Relaxed structures from a DFT study of Si on Sb's site at the Al core of the 30° Shockley partial in AlSb (F-43m)

They can include metastable forms and reference structures, such as a clean host or a free molecule. Learned potentials proposed many of the starting structures, and made any amorphous part.

The defect in the dipole's cell (Al288Sb287Si, net moment 1 μB), relaxed in r2SCAN:
576
Lattice="23.3494 -21.4254 1.0394 22.1577 21.4254 -0.9375 0 0 17.4789" pbc="T T T"
Sb 13.608 10.253 -0.398
Al 16.152 11.132 -0.263
Al 31.291 11.137 -0.331
Sb 18.729 6.685 -0.209
Sb 26.31 6.665 -0.173
Al 21.26 7.563 -0.173
Al 28.824 7.551 -0.234
Sb 21.228 10.238 -0.191
Sb 28.788 10.224 -0.241
Al 23.753 11.122 -0.185
Sb 16.18 13.813 -0.239
Al 18.719 14.697 -0.161
Al 26.271 14.687 -0.182
Sb 23.873 3.104 -0.084
Al 18.802 4.013 -0.135
Al 26.389 3.992 -0.106
Sb 23.753 13.798 -0.149
Sb 18.787 17.375 -0.072
Sb 26.296 17.363 -0.1
Al 21.326 18.281 -0.043
Sb 14.118 -0.487 0.137
Al 24.009 0.432 0.051
Al 31.772 0.417 0.124
Al 16.574 0.458 0.05
Al 14.141 -3.169 0.299
Al 29.284 -3.105 0.278
Sb 31.91 -7.553 0.427
Sb 34.441 -3.883 0.447
Al 11.683 -6.868 0.498
Al 34.434 -6.588 0.535
Sb 11.711 -4.238 0.506
Sb 9.134 -7.633 0.64
Al 6.641 -3.152 0.769
Al 37.01 -3.081 0.89
Sb 6.694 -0.458 0.929
Al 4.244 0.486 1.04
Sb 44.894 -0.462 1.16
Al 42.396 0.449 1.22
Sb 37.188 -0.412 1.319
Sb 4.606 3.143 1.316
Al 7.175 4.014 1.392
Sb 7.236 6.693 1.494
Al 37.588 4.081 1.603
Sb 37.618 6.742 1.648
Al 9.788 7.552 1.703
Sb 12.44 3.075 1.826
Sb 35.084 3.245 1.83
Al 32.58 7.619 1.802
Sb 32.566 10.28 1.83
Al 12.341 11.177 1.762
Sb 14.91 6.685 1.87
Sb 30.091 6.677 1.942
Sb 17.427 10.248 1.935
Sb 10.434 -0.669 1.994
Al 14.968 4.007 1.955
Al 30.162 4.001 2.006
Sb 22.526 6.671 2.02
Al 17.447 7.57 1.962
Al 25.048 7.555 2.011
Sb 25.011 10.228 1.996
Al 19.962 11.129 1.992
Al 27.53 11.111 1.952
Sb 19.975 13.807 2.028
Sb 27.519 13.783 1.985
Al 22.504 14.697 2.046
Sb 20.077 3.115 2.073
Sb 27.657 3.1 2.079
Al 22.601 3.998 2.087
Sb 22.557 17.374 2.136
Al 25.081 18.281 2.113
Sb 25.309 -0.458 2.229
Al 20.242 0.446 2.249
Al 27.827 0.423 2.197
Si 32.774 -0.455 2.254
Sb 17.733 -0.449 2.295
Al 12.82 0.448 2.254
Sb 20.403 -18.297 2.386
Al 22.922 -17.387 2.352
Sb 22.992 -14.711 2.437
Al 25.52 -13.817 2.45
Sb 22.931 -4.013 2.379
Al 17.878 -3.122 2.405
Al 25.454 -3.128 2.386
Al 34.937 0.647 2.39
Al 17.972 -13.804 2.499
Sb 17.975 -11.134 2.53
Sb 25.55 -11.139 2.482
Al 20.493 -10.247 2.482
Al 28.083 -10.247 2.531
Sb 20.47 -7.574 2.465
Sb 28.084 -7.567 2.504
Al 15.419 -6.706 2.549
Al 22.991 -6.686 2.45
Sb 15.377 -4.031 2.499
Sb 30.604 -3.976 2.488
Al 33.095 -2.889 2.536
Al 30.617 -6.655 2.585
Al 10.398 -3.284 2.618
Sb 33.163 -11.177 2.692
Al 12.933 -10.288 2.671
Sb 12.92 -7.625 2.708
Sb 35.709 -7.551 2.742
Al 7.872 -6.758 2.839
Sb 7.884 -4.094 2.903
Al 38.259 -6.701 2.973
Al 8.159 0.458 2.998
Sb 38.315 -4.021 3.056
Al 40.877 -3.148 3.159
Sb 3.075 -0.461 3.234
Al 0.582 0.458 3.294
Sb 41.129 -0.474 3.38
Al 38.639 0.429 3.445
Sb 8.5 3.084 3.561
Sb 38.813 3.114 3.738
Al 11.077 3.913 3.944
Sb 11.073 6.617 3.918
Al 36.363 7.61 3.853
Al 33.823 4.178 3.99
Sb 33.826 6.816 3.992
Al 13.608 7.556 4.031
Sb 13.609 10.252 3.973
Al 31.306 11.136 4.036
Al 28.831 7.564 4.132
Sb 28.795 10.237 4.128
Al 16.148 11.139 4.109
Sb 16.168 13.824 4.135
Al 31.568 0.372 4.219
Sb 16.256 3.114 4.181
Sb 31.405 3.084 4.18
Al 18.793 4.001 4.239
Sb 18.723 6.676 4.162
Sb 26.318 6.669 4.193
Al 21.255 7.56 4.198
Sb 21.229 10.236 4.179
Al 23.755 11.124 4.185
Sb 23.764 13.802 4.219
Al 18.709 14.7 4.214
Al 26.286 14.694 4.187
Sb 23.876 3.107 4.281
Al 26.389 3.994 4.253
Sb 18.766 17.378 4.309
Sb 26.339 17.375 4.266
Al 21.303 18.28 4.332
Sb 21.54 -0.453 4.423
Sb 29.044 -0.454 4.422
Al 24.046 0.436 4.404
Al 16.41 0.45 4.448
Sb 24.163 -18.289 4.532
Al 26.7 -17.384 4.549
Al 19.157 -17.393 4.588
Sb 26.779 -14.708 4.638
Al 21.732 -13.819 4.63
Sb 24.26 -7.578 4.644
Sb 19.151 -4.018 4.586
Sb 26.735 -4.02 4.594
Al 21.662 -3.125 4.555
Al 29.262 -3.117 4.625
Sb 13.879 -0.469 4.564
Sb 19.213 -14.715 4.668
Al 29.318 -13.821 4.708
Sb 21.75 -11.142 4.664
Sb 29.358 -11.138 4.729
Al 16.717 -10.255 4.726
Al 24.275 -10.252 4.663
Sb 16.696 -7.585 4.717
Al 19.208 -6.69 4.652
Al 26.789 -6.692 4.672
Al 14.098 -3.139 4.673
Sb 14.211 -11.16 4.823
Sb 31.914 -7.552 4.792
Sb 34.461 -3.898 4.76
Al 31.898 -10.246 4.85
Al 11.624 -6.696 4.875
Al 34.444 -6.601 4.889
Sb 11.59 -3.998 4.89
Sb 9.128 -7.62 5.01
Al 6.707 -3.157 5.134
Al 37.031 -3.119 5.237
Sb 6.972 -0.474 5.24
Al 35.004 0.7 5.335
Al 4.442 0.455 5.372
Sb 37.364 -0.464 5.622
Sb 44.805 -0.461 5.551
Al 42.304 0.452 5.621
Sb 4.637 3.127 5.676
Al 7.194 4.005 5.742
Al 37.599 4.078 5.939
Sb 7.247 6.687 5.851
Sb 37.62 6.739 6.018
Sb 35.094 3.241 6.11
Al 9.794 7.552 6.065
Al 12.341 11.18 6.131
Sb 12.4 3.049 6.22
Sb 14.898 6.666 6.245
Al 32.575 7.622 6.207
Sb 32.564 10.281 6.213
Al 14.947 3.982 6.334
Al 30.143 3.999 6.345
Sb 30.086 6.676 6.311
Al 17.438 7.559 6.332
Sb 17.424 10.239 6.301
Al 27.529 11.107 6.325
Sb 20.084 3.115 6.44
Sb 27.64 3.105 6.449
Sb 22.529 6.67 6.389
Al 25.05 7.552 6.378
Sb 25.011 10.226 6.366
Al 19.96 11.124 6.36
Sb 19.978 13.802 6.392
Sb 27.514 13.778 6.362
Al 22.507 14.696 6.411
Sb 32.868 -0.426 6.482
Al 22.606 3.997 6.456
Sb 22.564 17.373 6.493
Al 25.088 18.285 6.467
Sb 17.763 -0.455 6.597
Sb 25.28 -0.462 6.619
Al 20.264 0.446 6.583
Al 27.784 0.432 6.587
Al 22.907 -17.388 6.727
Sb 20.382 -18.296 6.763
Sb 22.983 -14.712 6.809
Al 25.511 -13.814 6.822
Sb 20.467 -7.575 6.842
Al 22.988 -6.689 6.823
Sb 15.379 -4.038 6.84
Sb 22.926 -4.016 6.755
Sb 30.584 -3.992 6.849
Al 17.88 -3.127 6.76
Al 25.448 -3.132 6.759
Al 12.668 0.43 6.807
Al 17.973 -13.805 6.868
Sb 17.974 -11.134 6.904
Sb 25.545 -11.138 6.851
Al 28.079 -10.251 6.903
Al 20.492 -10.248 6.855
Sb 28.079 -7.572 6.872
Al 15.425 -6.711 6.903
Al 33.125 -3.068 6.894
Al 12.932 -10.294 7.007
Sb 12.923 -7.632 7.003
Al 30.614 -6.672 6.952
Sb 33.165 -11.177 7.058
Sb 35.705 -7.547 7.112
Al 7.866 -6.769 7.219
Al 10.373 -3.28 7.193
Sb 7.862 -4.108 7.31
Al 38.25 -6.688 7.353
Sb 38.294 -4.002 7.451
Al 40.855 -3.131 7.538
Sb 3.117 -0.454 7.524
Al 0.616 0.459 7.605
Al 8.001 0.486 7.555
Sb 10.37 -0.662 7.81
Sb 41.006 -0.449 7.788
Al 38.49 0.488 7.918
Sb 8.462 3.115 7.952
Sb 38.77 3.153 8.125
Al 36.358 7.614 8.224
Al 11.055 3.929 8.326
Sb 11.064 6.628 8.29
Sb 13.608 10.254 8.341
Al 33.852 4.045 8.355
Sb 33.851 6.719 8.351
Al 13.603 7.559 8.401
Al 31.293 11.134 8.409
Sb 16.278 3.115 8.549
Sb 31.379 3.129 8.545
Sb 18.731 6.684 8.531
Al 28.825 7.548 8.507
Sb 21.228 10.237 8.549
Sb 28.789 10.221 8.499
Al 16.151 11.136 8.474
Sb 16.177 13.819 8.497
Al 18.804 4.012 8.606
Al 26.387 3.993 8.632
Sb 26.31 6.665 8.567
Al 21.261 7.562 8.568
Al 23.754 11.121 8.556
Sb 23.753 13.797 8.591
Al 18.717 14.701 8.576
Al 26.271 14.685 8.559
Sb 26.296 17.362 8.64
Al 31.586 0.469 8.658
Sb 23.873 3.103 8.656
Sb 18.783 17.379 8.663
Al 21.322 18.284 8.693
Sb 21.496 -0.453 8.805
Sb 29.085 -0.457 8.767
Al 24.01 0.431 8.789
Al 16.577 0.458 8.792
Sb 24.172 -18.291 8.892
Al 26.709 -17.388 8.904
Al 21.649 -3.124 8.927
Sb 14.12 -0.487 8.878
Al 19.136 -17.393 8.965
Sb 19.206 -14.715 9.041
Sb 26.782 -14.712 8.998
Al 21.727 -13.821 9.002
Sb 21.751 -11.144 9.034
Al 24.275 -10.253 9.034
Sb 24.263 -7.578 9.014
Al 19.195 -6.688 9.024
Al 26.792 -6.691 9.042
Sb 19.134 -4.013 8.959
Sb 26.74 -4.017 8.962
Al 14.142 -3.17 9.039
Al 29.271 -3.123 9.001
Al 29.324 -13.834 9.071
Sb 29.358 -11.149 9.097
Al 16.705 -10.255 9.097
Sb 16.679 -7.582 9.091
Sb 14.188 -11.14 9.193
Al 31.897 -10.255 9.22
Sb 31.908 -7.561 9.165
Al 11.684 -6.869 9.238
Sb 11.711 -4.239 9.246
Sb 34.459 -3.913 9.166
Al 34.44 -6.616 9.268
Sb 9.135 -7.635 9.38
Al 6.641 -3.152 9.509
Al 37.018 -3.066 9.641
Sb 6.693 -0.458 9.668
Al 4.243 0.486 9.778
Sb 44.875 -0.459 9.888
Al 42.37 0.45 9.945
Sb 37.173 -0.403 10.083
Sb 4.607 3.142 10.055
Al 7.175 4.013 10.132
Sb 7.236 6.692 10.234
Al 37.568 4.082 10.351
Sb 37.616 6.743 10.391
Al 9.787 7.55 10.442
Al 32.586 7.611 10.546
Al 12.341 11.174 10.503
Sb 12.44 3.075 10.566
Sb 35.067 3.251 10.553
Sb 14.909 6.686 10.61
Sb 32.568 10.273 10.569
Sb 10.434 -0.67 10.735
Al 14.968 4.008 10.695
Sb 30.094 6.673 10.685
Al 17.447 7.571 10.7
Sb 17.426 10.249 10.672
Sb 25.013 10.226 10.737
Al 19.961 11.131 10.73
Al 27.532 11.107 10.695
Sb 27.52 13.78 10.726
Sb 20.08 3.114 10.814
Sb 27.654 3.103 10.822
Al 22.605 3.996 10.831
Al 30.159 3.997 10.763
Sb 22.528 6.669 10.762
Al 25.051 7.552 10.754
Sb 19.974 13.809 10.765
Al 22.502 14.698 10.784
Sb 32.73 -0.454 10.899
Al 27.818 0.431 10.949
Sb 22.555 17.376 10.872
Al 25.079 18.282 10.85
Sb 25.307 -0.46 10.975
Sb 17.739 -0.448 11.037
Al 12.82 0.448 10.994
Al 20.25 0.446 10.993
Sb 20.391 -18.297 11.123
Al 22.913 -17.391 11.089
Sb 22.931 -4.014 11.119
Al 17.88 -3.122 11.146
Al 25.454 -3.131 11.129
Sb 22.987 -14.715 11.176
Al 17.969 -13.804 11.241
Al 25.516 -13.823 11.188
Sb 25.544 -11.146 11.221
Al 20.492 -10.247 11.222
Sb 20.47 -7.574 11.205
Sb 28.07 -7.582 11.243
Al 22.991 -6.687 11.19
Sb 15.378 -4.031 11.239
Sb 30.562 -4.013 11.23
Sb 17.975 -11.134 11.27
Al 28.076 -10.26 11.271
Al 15.42 -6.707 11.288
Al 30.603 -6.689 11.326
Al 33.087 -3.08 11.284
Sb 33.163 -11.178 11.432
Al 12.934 -10.291 11.412
Sb 12.92 -7.627 11.448
Al 10.398 -3.285 11.357
Al 35.047 0.714 11.374
Sb 35.712 -7.555 11.485
Al 7.872 -6.76 11.579
Sb 7.884 -4.095 11.642
Al 38.261 -6.7 11.714
Al 8.158 0.458 11.738
Sb 38.32 -4.021 11.799
Al 40.881 -3.143 11.899
Sb 3.069 -0.46 11.968
Al 0.573 0.459 12.025
Sb 41.143 -0.473 12.121
Al 38.648 0.405 12.213
Sb 8.499 3.084 12.3
Sb 38.799 3.104 12.48
Al 36.364 7.612 12.598
Al 11.077 3.913 12.683
Sb 11.073 6.617 12.658
Sb 33.829 6.814 12.738
Sb 13.608 10.253 12.716
Al 33.866 4.174 12.755
Al 13.607 7.558 12.772
Al 16.149 11.138 12.847
Al 31.309 11.132 12.776
Sb 16.256 3.114 12.92
Sb 31.428 3.101 12.934
Sb 18.723 6.677 12.901
Sb 26.322 6.666 12.937
Al 21.255 7.56 12.937
Al 28.839 7.555 12.882
Sb 21.228 10.237 12.917
Sb 28.798 10.23 12.87
Al 23.755 11.125 12.924
Sb 16.169 13.821 12.874
Al 26.285 14.695 12.926
Sb 23.883 3.106 13.026
Al 18.793 4.002 12.978
Al 26.397 3.991 13.006
Sb 23.763 13.803 12.957
Al 18.71 14.7 12.953
Sb 18.768 17.377 13.048
Sb 26.338 17.376 13.004
Al 31.535 0.408 13.133
Al 21.304 18.281 13.071
Sb 21.551 -0.452 13.169
Sb 29.033 -0.461 13.181
Al 24.062 0.436 13.161
Al 16.41 0.45 13.187
Sb 24.159 -18.289 13.268
Al 19.141 -17.396 13.328
Al 26.697 -17.385 13.286
Sb 19.153 -4.016 13.327
Sb 26.734 -4.022 13.337
Al 21.665 -3.123 13.297
Sb 13.88 -0.469 13.303
Sb 19.212 -14.717 13.408
Sb 26.777 -14.709 13.377
Al 21.729 -13.82 13.37
Al 29.317 -13.822 13.448
Sb 21.749 -11.143 13.404
Al 24.274 -10.253 13.403
Sb 24.258 -7.578 13.384
Al 19.21 -6.689 13.393
Al 26.788 -6.695 13.415
Al 14.098 -3.14 13.413
Al 29.262 -3.124 13.387
Sb 29.357 -11.14 13.47
Al 16.719 -10.253 13.467
Sb 16.698 -7.584 13.457
Sb 31.914 -7.555 13.536
Sb 34.478 -3.904 13.53
Sb 14.213 -11.159 13.564
Al 31.898 -10.249 13.591
Al 11.624 -6.697 13.615
Al 34.448 -6.609 13.635
Sb 11.59 -3.999 13.63
Sb 9.129 -7.624 13.749
Al 6.705 -3.157 13.873
Al 37.061 -3.103 13.988
Sb 6.968 -0.473 13.977
Al 35.104 0.706 13.998
Al 4.437 0.455 14.108
Sb 44.816 -0.462 14.291
Sb 37.434 -0.474 14.426
Al 42.319 0.452 14.362
Sb 4.635 3.128 14.414
Al 7.193 4.005 14.481
Sb 7.246 6.687 14.591
Al 37.602 4.085 14.686
Sb 37.629 6.745 14.759
Al 9.793 7.552 14.805
Sb 35.118 3.231 14.883
Al 12.339 11.185 14.874
Sb 12.399 3.049 14.959
Sb 14.897 6.666 14.984
Al 32.579 7.621 14.952
Sb 17.424 10.239 15.041
Sb 32.565 10.281 14.955
Al 14.946 3.982 15.073
Al 30.169 3.981 15.119
Sb 22.528 6.671 15.128
Sb 30.094 6.663 15.062
Al 17.438 7.559 15.07
Al 25.05 7.553 15.118
Sb 25.011 10.226 15.105
Al 19.96 11.124 15.099
Al 27.529 11.107 15.062
Sb 19.978 13.802 15.131
Sb 27.513 13.778 15.1
Al 22.506 14.696 15.15
Sb 20.084 3.115 15.179
Sb 27.658 3.1 15.199
Al 22.606 3.998 15.197
Sb 22.564 17.374 15.233
Al 25.088 18.285 15.206
Sb 17.762 -0.454 15.336
Sb 32.972 -0.373 15.296
Al 20.264 0.447 15.322
Sb 25.309 -0.457 15.377
Al 27.826 0.43 15.378
Sb 20.382 -18.295 15.499
Al 22.906 -17.387 15.464
Sb 22.985 -14.711 15.548
Sb 22.931 -4.012 15.496
Al 17.88 -3.126 15.499
Al 25.454 -3.128 15.506
Al 12.666 0.43 15.545
Al 17.978 -13.799 15.608
Al 25.512 -13.812 15.561
Sb 17.979 -11.129 15.644
Sb 25.547 -11.135 15.591
Al 20.495 -10.244 15.595
Al 28.081 -10.247 15.643
Sb 20.471 -7.571 15.582
Sb 28.083 -7.567 15.613
Al 15.425 -6.711 15.643
Al 22.992 -6.685 15.565
Sb 15.379 -4.037 15.579
Sb 30.596 -3.981 15.6
Al 33.132 -3.029 15.646
Al 12.933 -10.293 15.748
Sb 12.923 -7.631 15.743
Al 30.619 -6.662 15.694
Sb 33.165 -11.176 15.8
Sb 35.703 -7.541 15.864
Al 10.372 -3.28 15.932
Al 7.866 -6.769 15.957
Sb 7.861 -4.108 16.048
Al 38.254 -6.697 16.096
Sb 38.305 -4.017 16.195
Al 40.863 -3.135 16.282
Sb 3.119 -0.454 16.264
Al 0.621 0.46 16.348
Al 7.999 0.486 16.293
Sb 10.368 -0.662 16.548
Sb 41.06 -0.458 16.546
Al 38.558 0.478 16.664
Sb 8.46 3.114 16.691
Sb 38.79 3.149 16.861
Sb 11.063 6.628 17.03
Al 36.361 7.619 16.961
Al 11.054 3.929 17.065
Al 33.862 4.051 17.099
Sb 33.857 6.724 17.099
Al 13.603 7.559 17.14
Sb 16.277 3.115 17.287
Sb 31.412 3.081 17.31
Sb 21.494 -0.452 17.543
Sb 29.191 -0.437 17.542
Sb 24.173 -18.289 17.63
Al 26.71 -17.386 17.643
Al 19.148 -17.39 17.706
Sb 26.783 -14.709 17.738
Al 21.732 -13.817 17.742
Sb 19.134 -4.012 17.698
Sb 26.753 -4.007 17.703
Al 21.649 -3.122 17.666
Sb 19.213 -14.712 17.78
Al 29.325 -13.83 17.811
Sb 21.755 -11.14 17.774
Sb 29.36 -11.145 17.837
Al 16.707 -10.252 17.837
Al 24.28 -10.248 17.775
Sb 16.68 -7.58 17.831
Sb 24.27 -7.572 17.754
Al 19.196 -6.686 17.764
Al 26.799 -6.681 17.784
Sb 14.19 -11.137 17.934
Al 31.898 -10.248 17.96
